tetragonal Ni₄Mg₆Li₂₉ (space group I4/mmm) by r2SCAN meta-GGA => shear modulus 10 GPa, Young's modulus 25 GPa
monoclinic Al₅As₃S₃ (space group P2₁) by r2SCAN+rVV10 => shear modulus 33 GPa, Young's modulus 82 GPa
rhombohedral SrGeTe₂ (space group R3̄m) by r2SCAN+rVV10 => shear modulus 28 GPa, Young's modulus 70 GPa
triclinic Rb₃Ba₅TiNb₃O₁₇ (space group P1) by r2SCAN meta-GGA => shear modulus 24 GPa, Young's modulus 62 GPa
orthorhombic ReW₅Si₁₂ (space group Cmme) by r2SCAN meta-GGA => shear modulus 191 GPa, Young's modulus 452 GPa
yttrium ruthenate pyrochlore by r2SCAN meta-GGA => shear modulus 97 GPa, Young's modulus 251 GPa
cubic WTi₂₀Sc₆C₂₆ (space group Fm3̄m) by r2SCAN meta-GGA => shear modulus 168 GPa, Young's modulus 406 GPa
orthorhombic scandium disilicide (ScSi₂) (space group Cmcm) by r2SCAN meta-GGA => shear modulus 74 GPa, Young's modulus 176 GPa
monoclinic Fe₃Mn₂Sb₄ (space group C2/m) by r2SCAN meta-GGA => shear modulus 31 GPa, Young's modulus 77 GPa
orthorhombic AlHf₃Si₂ (space group Cmcm) by r2SCAN meta-GGA => shear modulus 88 GPa, Young's modulus 219 GPa
tetragonal yttrium oxytelluride (Y₂O₂Te) (space group I4/mmm) by r2SCAN meta-GGA => shear modulus 42 GPa, Young's modulus 109 GPa
trigonal boron nitride (BN) (space group P3m1) by r2SCAN+rVV10 => shear modulus 405 GPa, Young's modulus 906 GPa [experiment: BN (cubic, F-43m): shear modulus 409 GPa (isotropic average); BN (hexagonal, P63/mmc): Young's modulus 85.22 GPa (ceramic, 297 K, hot-pressed, 97% BN, parallel to molding pressure)]
Ti35VBeGe35 (space group P1) by r2SCAN meta-GGA => shear modulus 79 GPa, Young's modulus 199 GPa
VMnO₃-I by r2SCAN meta-GGA => shear modulus 68 GPa, Young's modulus 181 GPa
Sc4NbC4Br (space group R-3m) by r2SCAN meta-GGA => shear modulus 96 GPa, Young's modulus 235 GPa
rhombohedral Mg₄₅ScNd₁₂ (space group R3m) by r2SCAN meta-GGA => shear modulus 22 GPa, Young's modulus 57 GPa